DFT results

When interstitial O in amorphous InGaZnO4 (cooling rate of 270 × 10¹² K/s) (charge -1, with O bonded to Zn at 1.96 Å, Ga at 1.98 Å) is calculated with r²SCAN (remark: a learned potential made the glass), the atoms-in-molecules (AIM) charge on that oxygen atom is -0.89 e.